{"formula": "a free-standing (010) film of 6 cation layers cut from antipolar orthorhombic (Pbca) HfO2", "case": "indexed on a 10.0 × 5.2 × 5.0 Å cell, at +3% biaxial strain, bare", "xc": "r2SCAN+rVV10", "remark": "not checked against measurements; it may have no barrier to the lower form; only metastable", "tensile surface stress along the 5.19 Å in-plane lattice vector (compression negative) [N/m]": -6.07, "tension-positive surface stress at right angles to the cell's 5.19 Å side [N/m]": -3.96, "absolute off-diagonal component of the surface stress tensor, with one axis along the 5.19 Å cell edge [N/m]": 1.33}